First-principles data

Calculations on Ni6SbSe2 in I4mm with PET-OMat-S (machine-learned potential) yield a bulk modulus of 118 GPa.
With PBE, we obtain for cubic perovskite SrNbO3 in Pm-3m (remark: doubtful) an electronic density of states near the Fermi level (within about 0.2 eV) of 0.238 states/eV per atom.
With PW91, we obtain for Hf4Nb2CN5 in P-3m1 an electronic density of states near the Fermi level (within about 0.4 eV) of 0.252 states/eV per atom.
With PET-OMat-S (machine-learned potential), we obtain for FeAg3 in Pm-3m (remark: not the ground state) a cell volume per atom of 17 Å³/atom.